First-principles data

alpha-GeTe in R3m, Ti on Ge's site by DD-RSH-CAM (remark: spin-orbit coupling matters here, and is left out; less sure for a partly filled d or f shell; a charge may not be stable; this method missed its lab check) → (1+/0) defect level above the top of the valence band 0.06 eV, (1+/0) defect level below the bottom of the conduction band 0.49 eV